- MoSSe in P-3m1: MACE-MPA-0+D3(BJ) (machine-learned potential) formation energy -0.83 eV/atom
- rubidium tin triiodide (RbSnI3) in Pm-3m, No. 221: WC formation energy -1.14 eV/atom
- WVN2 in Pmm2: GGA-PBEsol formation energy -0.91 eV/atom
- Y2NiCoO6 in P-6m2, No. 187: GGA-PBE (remark: not the ground state; doubtful: it includes the strain energy of another functional's geometry) formation energy -2.15 eV/atom
- ZrNi6Ge3Si3 in P-6m2, No. 187: PET-OMat-S (machine-learned potential) formation energy -0.42 eV/atom
- NaCl-type tin monoarsenide: GGA-PBE formation energy -0.06 eV/atom
- Nd2PdO4 in I4/mmm, No. 139: GGA-PBE (remark: doubtful) formation energy -2.20 eV/atom
- SrCo9Sn2 in P4/mbm, No. 127: GGA-PBE formation energy 0.05 eV/atom
- TiMoCo4 in F-43m, No. 216: PET-OMat-S (machine-learned potential) formation energy -0.12 eV/atom
- RhCu2 in P-3m1, No. 164: PET-OMAD-S (machine-learned potential) formation energy 0.04 eV/atom
- Rb2Pd3Te4 in Fddd, No. 70: GGA-PBE (remark: doubtful: it includes the strain energy of another functional's geometry) formation energy -0.59 eV/atom
- Sr2BiTaO6 in P4/mmm: GGA-PBE formation energy -2.28 eV/atom
- WPtO4 in Cmmm, No. 65: PW91 (remark: doubtful: it includes the strain energy of another functional's geometry) formation energy -1.29 eV/atom
- ordered SrHf0.5Zr0.5O3 in P4/mmm, No. 123: LDA (remark: doubtful: it includes the strain energy of another functional's geometry) formation energy -3.69 eV/atom
- K2Na3Ag3Se4 in Cm, No. 8: AM05 formation energy -0.70 eV/atom
- zirconium(IV) selenide (ZrSe2) in P2_1/c, No. 14: GGA-PBEsol formation energy -1.28 eV/atom
- SnS2 in Fd-3m: LDA formation energy -0.49 eV/atom; vs lab value: SnS2 (P-3m1): formation enthalpy -154 kJ/mol (298 K)
- MgRuP2 in R3m: SevenNet-l3i5 (machine-learned potential) formation energy -0.15 eV/atom
- ordered MoS1.75Se0.25 in Cm, No. 8: PET-OMAD-S+D3(BJ) (machine-learned potential) formation energy -1.04 eV/atom
- normal spinel magnesium aluminium oxide: PBE+D3(BJ) (remark: doubtful: it includes the strain energy of another functional's geometry) formation energy -3.01 eV/atom; vs lab value: formation enthalpy -2288 kJ/mol, or -3.3876 eV/atom (spinel, 298 K)
- Mo3WTe8, sheet: r²SCAN (remark: doubtful: it includes the strain energy of another functional's geometry) formation energy -0.25 eV/atom
- Ti2HfMoC4 in P2/m, No. 10: GGA-PBE formation energy -0.70 eV/atom
- Y4Sb2Te3 in P-43m, No. 215: r²SCAN (remark: doubtful: it includes the strain energy of another functional's geometry) formation energy -0.97 eV/atom
- CaPdCoAs2 in P-4m2: r²SCAN (remark: doubtful: it includes the strain energy of another functional's geometry) formation energy -0.66 eV/atom
- MoCrC2S2 in P2/m, No. 10: LDA (remark: doubtful: it includes the strain energy of another functional's geometry) formation energy 0.41 eV/atom
- In2GaP3 in I-4m2, No. 119: PBEsol+D3 (remark: doubtful: it includes the strain energy of another functional's geometry) formation energy -0.26 eV/atom
- ZrCo3Si4 in Pmm2, No. 25: GGA-PBE formation energy -0.38 eV/atom
- Li4NCl in P-6m2: MACE-MPA-0 (machine-learned potential) (remark: doubtful: it includes the strain energy of another functional's geometry) formation energy -0.67 eV/atom
- CdPb3O4 in P4mm: PBE+D3 (remark: doubtful: it includes the strain energy of another functional's geometry) formation energy -0.95 eV/atom
- TaNbP2 in Cm: rSCAN (remark: doubtful: it includes the strain energy of another functional's geometry) formation energy -1.10 eV/atom
- barium lead oxide (BaPbO3) in Imma, No. 74: GGA-PBE formation energy -1.72 eV/atom
- Ta2WCrP4 in P3m1, No. 156: GGA-PBE (remark: doubtful: it includes the strain energy of another functional's geometry) formation energy -0.69 eV/atom